{"formula": "V3Ga2O8", "sg": "No. 15", "xc": "r2SCAN+U and HSE06", "high-frequency relative permittivity": 4.60, "phonon contribution to the static permittivity": 10.0, "refraction index": 2.14, "n_max − n_min": 0.167, "below-gap reflectance": 0.132, "optical polarizability [Å³ per formula unit]": 18.2}
{"formula": "Cs3VO8C", "sg": "No. 8", "case": "electrons", "xc": "HSE06 + SOC", "remark": "The electrons are so heavy that they may hop rather than move in bands, which the calculation assumes", "Seebeck coefficient α for a doping density of 1e+18/cm³ at 300 K [μV/K]": -674, "Seebeck coefficient α for a doping density of 1e+19/cm³ at 300 K [μV/K]": -476, "Seebeck coefficient α for a doping density of 1e+20/cm³ at 300 K [μV/K]": -280, "Seebeck coefficient α for a doping density of 1e+21/cm³ at 300 K [μV/K]": -101}